Computed values

## the gas-phase dissociation HONO → NO + OH, parent molecule: nitrous acid
PBE0-D3(BJ)//ωB97X-D3(BJ) results
remark: not checked against measurements
BDE at 0 K: 2.09 eV

## Rb + Sb system (two neutral atoms in free space), lowest electronic state found, relative to the separate atoms
scalar-relativistic r2SCAN results
remark: not checked against measurements
interatomic potential at 0.3 Å: 11078.4 eV
interatomic potential at 0.35 Å: 7586.7 eV
interatomic potential at 0.4 Å: 5281.3 eV
interatomic potential at 0.45 Å: 3739.4 eV
interatomic potential at 0.5 Å: 2740.2 eV
interatomic potential at 0.6 Å: 1584.1 eV

## B1 tantalum carbide, Cd atom occupying a Ta lattice site
RPBE results
remark: not checked against measurements
one third of the trace of the isotropic elastic dipole tensor, Tr(P)/3 (positive if the defect expands the lattice): 9.2 eV

## clean tungsten (110) surface, full inhibitor layer of bis(dimethylamino)dimethylsilane (bound by SiMe2(NMe2)2 → SiC4H12N* + C2H6N*), 1.48 nm² cell, 1.3 molecules per nm²
optB88-vdW//r2SCAN+rVV10 results
remark: r2SCAN+rVV10 missed its lab check on layers' densities and losses
average energy change of the reaction per molecule: -2.75 eV
ΔE_r of re-attaching the weakest-held molecule: -2.58 eV

## CrB-type niobium monoboride (space group Cmcm)
r²SCAN results
remark: not checked against measurements
ħ²ω_p² (Drude, E ∥ a): 17.7 eV²
ħ²ω_p² (Drude, E ∥ b): 26.7 eV²
cc component of the squared intraband plasma frequency, (ħω_p,cc)²: 27.7 eV²

## the reaction SiBr2Cl2* → SiBr2Cl* + Cl* on Si-terminated C54-TiSi2(111)
harmonic transition-state theory on rev-vdW-DF2 results
remark: this method missed its lab check on barriers
base-10 logarithm of the forward reaction rate constant in s⁻¹ at 200 °C: 7.2
base-10 logarithm of the forward reaction rate constant in s⁻¹ at 300 °C: 8.1
base-10 logarithm of the forward reaction rate constant in s⁻¹ at 400 °C: 8.8
log₁₀(k_−1/s⁻¹), reverse step, per site with θ = 1 for each reacting adsorbate, T = 300 °C: 0.3
log10 of the reaction probability per incident gas molecule at 300 °C: -5.4

## wurtzite AlN alloyed with Sc at 41.7% of the cation sites, stress-free, one quasi-random Al28Sc20N48 cell, uniform polarization reversal through the layered hexagonal structure
r2SCAN+rVV10 results
remark: not checked against measurements
ΔE(reversed − initial), same dopant site occupancy: -2.6 meV per formula unit

## gas-phase dissociation IrCp(CO)(PMe3) → IrCp(CO) + PMe3
PBE0-D3(BJ)//ωB97X-D3(BJ) results
remark: not checked against measurements; a ground state's spin is unsure
BDE at 0 K: 3.19 eV

## a-Al2O3 with an OH site density of 7.2 sites/nm², reaction O-H* + B2H6 → O-B2H5* + H2, 1.11 nm² cell, gas at 10 Pa
transition-state theory on ωB97M-V//r2SCAN+rVV10 results
remark: r2SCAN+rVV10 missed its lab check on sticking probabilities; a higher saddle may lie on the way; includes a surface proton's move; one patch of a glass that a learned potential made; other bonds change too; the slab has a lower form
lg(r_net / s⁻¹) per site, competing pathways excluded, T = 150 °C: -2.9
lg(r_net / s⁻¹) per site, competing pathways excluded, T = 250 °C: -2.2
lg(r_net / s⁻¹) per site, competing pathways excluded, T = 350 °C: -1.6
lg(r_net / s⁻¹) per site, competing pathways excluded, T = 450 °C: -1.2

## cleavage of adsorbed SiO into coadsorbed O and Si on an Ru(0001) surface with a preexisting Si coverage of 15.7 nm⁻², 1.02 nm² cell
RPBE//rev-vdW-DF2 results
remark: not checked against measurements; the layer is metastable
energy of reaction with all species adsorbed separately: 0.26 eV

## amorphous mixed oxide of indium, gallium and zinc in the atomic proportions 2:3:1, Ga atom (bonded to 4 O; 3.43 Å from the defect) at an O vacancy holding one H (charge +1; as H on metal; the missing O was bonded to 1 In, 2 Ga and 1 Zn; nearest metals Ga at 2.0 Å, Ga at 2.2 Å, Zn at 2.2 Å, In at 2.6 Å and Ga at 2.9 Å)
LAK on r2SCAN geometries results
remark: such values missed their lab check; a learned potential made the glass; includes a lasting rearrangement of the glass; the sign means little, as η is near 1
⁷¹Ga QCC (C_Q): 12.0 MHz

## silicon carbide (SiC) (space group P63mc), Ti on Si's site at the C core of the basal 90° Shockley partial, 4H polytype, Burgers vector 1/3⟨1-100⟩, line along ⟨11-20⟩, glide plane (0001), core structure: glide set, with the double-period reconstruction, one defect per 12.3 Å of line
r²SCAN results
remark: this method missed its lab check in Si
defect–dislocation interaction energy, attraction counted as positive, Fermi energy 0.48 eV above the valence band edge: 0.74 eV
defect–dislocation interaction energy, attraction counted as positive, Fermi energy 2.4 eV above the valence band edge: 1.80 eV

## a-InGaZnO4, O atom (bonded to 1 In, 1 Ga and 1 Zn; 3.96 Å from the defect) at interstitial H (charge +1; as a hydroxyl; nearest metals Zn at 2.3 Å, Zn at 2.6 Å, Zn at 2.6 Å, Zn at 2.7 Å and Ga at 2.8 Å)
r²SCAN results
remark: not checked against measurements; a learned potential made the glass; without the cell's charged background, about 0.2 eV higher per unit of positive charge; with the core hole its sign may differ
initial-state contribution to the O 1s binding energy shift from the average over O atoms in the defect-free film: -0.64 eV
initial-state O 1s core-level binding energy shift relative to the same atom in the defect-free structure: 0.09 eV

## the gas-phase reaction [Lu(OMe)3]2 → 2 Lu(OMe)3
a collision-limit estimate on PBE0-D3(BJ) results
remark: not checked against measurements
upper bound on log10(k∞/s⁻¹) at 200 °C: -8.7
upper bound on log10(k∞/s⁻¹) at 300 °C: -3.4
upper bound on log10(k∞/s⁻¹) at 400 °C: 0.4

## Pb2Bi2Te5 (space group P-3m1), r2SCAN structure
HSE results
remark: without dispersion, so weakly bound layers or chains may lie too far apart; its Fermi surface is small, so slight doping could change this greatly; it has a gap, or nearly one, in some functional, so may be no metal; this method found a gap on its coarse mesh, which may be false
specific Sharvin conductance, (0001) plane: 0.00987 ×10¹⁵ S/m²
specific Sharvin conductance, (10-10) plane: 0.0180 ×10¹⁵ S/m²
specific Sharvin conductance, (11-20) plane: 0.0181 ×10¹⁵ S/m²
specific Sharvin conductance, (10-11) plane: 0.0176 ×10¹⁵ S/m²

## clean platinum (111) surface, reaction Hf(NMe2)4 → C8H23HfN4* + H* (by C-H scission; Hf(NMe2)4 = tetrakis(dimethylamido)hafnium) at a full inhibitor layer of 3-hexyne (bound by hexyne → C6H9* + ½ H2; 3.0 per nm²), 1.67 nm² cell
r2SCAN+rVV10 results
net Bader charge of the reacting C atom at the TS: 0.47 e
net Bader charge of the reacting H atom at the TS: -0.01 e

## gaseous GeFI3, name: fluorotriiodogermane
B2GP-PLYP-D3(BJ)//ωB97X-D3(BJ) results
remark: not checked against measurements; probably a little low, as the bonds to iodine come out too short
EA_vert: 1.39 eV
E(neutral) − E(anion) at the anion's equilibrium geometry: 3.03 eV

## beta-silicon nitride, P atom occupying a Si lattice site adjacent to a B atom occupying a Si lattice site, charge +1, spin 1/2, about C1 symmetry, nucleus: Si with 4 N at 1.72 to 1.82 Å, 1.82 Å from the atom with the most spin
PBEsol on HSE06 geometries results
Voronoi atomic spin population ρ: 0.001 electrons

## α-cristobalite SiO2(101) with single silanols (one OH per surface Si) at 4.9 per nm², reaction O-Hf(NEtMe)3* + O3 → O-Hf(NEtMe)2(NMeCHMe-OOOH)* (oxidant's insertion; following O-H* + Hf(NEtMe)4 → O-Hf(NEtMe)3* + HNEtMe; the grafted Hf is bonded to one O and one OH of the surface), 1.63 nm² cell
r2SCAN+rVV10 results
remark: not checked against measurements; a higher saddle may lie on the way; a spin crossing wasn't calculated; an electron probably moves on adsorption; its electronic state is in doubt; one determinant describes ozone poorly; the surface has already gained unpaired spins
activation energy from the adsorbed state: 0.65 eV
overall kinetic barrier (largest cumulative energy climb between any state and a later one): 0.65 eV

## CFO* → CO* + F* on Ir(111)
harmonic transition-state theory on rev-vdW-DF2 results
remark: this method missed its lab check on barriers
base-10 logarithm of the forward reaction rate constant in s⁻¹ at 200 °C: 10.3
base-10 logarithm of the forward reaction rate constant in s⁻¹ at 300 °C: 10.9
base-10 logarithm of the forward reaction rate constant in s⁻¹ at 400 °C: 11.3
log₁₀(k_−1/s⁻¹), reverse step, per site with θ = 1 for each reacting adsorbate, T = 300 °C: 3.9

## ZB gallium arsenide, vacancy on As's site, charge +1, no free-carrier scattering, 1e20 defects/cm³
HSE06 (partly with r2SCAN force constants) + T-matrix and Boltzmann transport results
remark: the same calculation in r2SCAN missed its lab check on dopants that give free carriers; the defect's scattering is probably a little low; a lower structure may have been missed; this charge state may not be the stable one
defect contribution to the mean phonon scattering rate at 0.5 THz: 0.18 ns⁻¹
defect contribution to the mean phonon scattering rate at 1 THz: 4.4 ns⁻¹
defect contribution to the mean phonon scattering rate at 1.5 THz: 86 ns⁻¹
defect contribution to the mean phonon scattering rate at 2 THz: 86 ns⁻¹
defect contribution to the mean phonon scattering rate at 3 THz: 90 ns⁻¹
defect contribution to the mean phonon scattering rate at 4 THz: 100 ns⁻¹

## a-SiCN:H with 39 at.% H (modeled as Si36N22C28H54), reaction Si-C + HF → Si-F + H-C of one molecule with one Si-C bond, at the bond with the lowest transition state found
rev-vdW-DF2 on r2SCAN+rVV10 geometries results
remark: barely checked against measurements; the glass is a bond-switching model; probably about 0.2 eV too low, to judge by coupled cluster on molecules
transition-state energy above the molecule's lowest state beside the bond: 0.55 eV

## polar orthorhombic (Pca21) ZrO2 with La on 12.5% of the cation sites and compensating vacancies on 3.12% of the O sites, with the dopants filling adjacent cation planes in turn, normal to the polar phase's a axis, stress-free, Zr28La4O62 cell, single domain, axis 1 the long one and 3 along the polarization as counted from fluorite
r²SCAN results
remark: not checked against measurements; a more distorted form of the stress-free polar phase is lower
piezoelectric tensor component d33: -0.3 pm/V
piezoelectric tensor component d31: -5.3 pm/V
piezoelectric tensor component d32: -8.7 pm/V
piezoelectric tensor component d15: -2.3 pm/V
piezoelectric tensor component d24: 6.3 pm/V
effective d33,f of a film clamped by its substrate, along c: -3.40 pm/V

## reaction iPr-amd* → CH3CH(CH3)NCCH3* + CH3CH(CH3)N* on Si-terminated CoSi2(111), iPr-amd: N,N'-diisopropylacetamidinate
harmonic transition-state theory on optB88-vdW//rev-vdW-DF2 results
remark: the same calculation in rev-vdW-DF2 missed its lab check on barriers
base-10 logarithm of the forward reaction rate constant in s⁻¹ at 200 °C: 4.2
base-10 logarithm of the forward reaction rate constant in s⁻¹ at 300 °C: 5.8
base-10 logarithm of the forward reaction rate constant in s⁻¹ at 400 °C: 7.0
log₁₀(k_−1/s⁻¹), reverse step, per site with θ = 1 for each reacting adsorbate, T = 300 °C: 3.4

## amorphous mixed oxide of indium, gallium and zinc in the atomic proportions 1:3:2, O atom (neighbours Ga at 1.92 Å (which has 3 O), Zn at 2.01 Å (5 O), Zn at 2.07 Å (4 O), In at 2.26 Å (6 O); 3.02 Å from the defect) at an O vacancy holding one H (charge 0; as H on metal; the missing O was bonded to 1 In, 1 Ga and 1 Zn; nearest metals Zn at 1.8 Å, Ga at 1.8 Å, In at 2.5 Å, Ga at 3.1 Å and Zn at 3.2 Å)
r²SCAN results
remark: a learned potential made the glass; this form is never the stable one in HSE06
s-projected atomic spin population (PAW sphere): 0.007 electrons
n_p↑ − n_p↓ within the atomic PAW sphere: 0.050 electrons

## CaRu2As2 (space group I4/mmm), r2SCAN structure
GGA-PBEsol results
average carrier speed at the Fermi level: 5.82 ×10⁵ m/s

## CaPd5 (space group P6/mmm), (10-10) top surface, current along [0001], single crystal with fully diffuse surfaces
r2SCAN + a Boltzmann size-effect model results
remark: not checked against measurements; its bulk resistivity comes from a calculation that missed its lab check
resistivity of a 5 nm wide square wire at 295 K: 25.1 μΩ cm
resistivity of a 10 nm wide square wire at 295 K: 20.8 μΩ cm
resistivity of a 20 nm wide square wire at 295 K: 18.5 μΩ cm

## amorphous HfO2 with 6.7 OH per nm², reaction [I]* + HfCl4 → Cl* + [I]HfCl3* at a full inhibitor layer of iodoethane (bound by EtI → C2H5* + I*; 1.7 per nm²), less one molecule per cell,, 1.19 nm² cell
r2SCAN+rVV10 results
remark: one patch of a glass that a learned potential made
shorter of the two reacting Hf-I distances at the TS: 2.83 angstrom
longer reacting Hf-I distance at the transition state: 3.53 angstrom
shorter of the two reacting Cl-Hf distances at the TS: 2.47 angstrom
longer reacting Cl-Hf distance at the transition state: 3.34 angstrom

## otherwise H-terminated Si(110), band of the Si-H stretch of SiH bonded to Ge and two Si (one mode per cell) at the reacting site after the step SiH4(g) → SiH3* + H* (at two bonded surface atoms (bare Ge and bare Ge)), 1.3 nm² cell
GGA-PBEsol results
remark: not checked against measurements; the product may have lower forms
per-cell infrared absorption intensity for light polarized normal to the surface: 5.2 km/mol

## EtNH2 adsorbed on bare Co(0001), coverage 1.19 per nm², intact
vdW-DF2 results
remark: the same calculation in r2SCAN+rVV10 missed its lab check
adsorption energy, negative when adsorption is favourable: -0.80 eV

## crystalline germanium (Fd-3m) with 3.4×10²⁰ cm⁻³ of gallium impurities occupying 0.781% of the lattice sites, periodic array of neutral dopants, at the undoped r2SCAN lattice, no spin-orbit coupling, conduction band edge taken at L
TASK on r2SCAN geometries results
remark: not checked against measurements
shift of the lowest split CBM level upon doping: 0.021 eV
spectral weight of the lowest level of the split conduction band edge: 74 %
energy shift on doping of the second-lowest component of the split conduction band minimum: 0.068 eV
unfolded spectral weight of the second-lowest component of the split conduction band minimum: 22 %

## V_O defect in the interface region of a-ZrO2 on a-Al2O3, 0.1 Å into the amorphous Al2O3 from interface 1, total charge +2, reaction: H in the O vacancy + H on a nearby anion → the vacancy + H2
HISS + transition-state theory with a kT/h prefactor results
remark: one path at one site in one model; not checked against measurements
log10 of the ZPE-corrected forward rate constant in s⁻¹ at 125 °C: -3.1
log10 of the ZPE-corrected forward rate constant in s⁻¹ at 400 °C: 3.7
log10 of the backward rate constant in s⁻¹, including ZPE correction, at 125 °C: 7.5
log10 of the backward rate constant in s⁻¹, including ZPE correction, at 400 °C: 10.0